First-principles data

PBEsol predicts that a (001)-oriented surface of orthorhombic Ag2SeO4 (silver selenate) (Fddd, #70) (9.4 Å thin film) has a CBM depth below vacuum of 5.68 eV.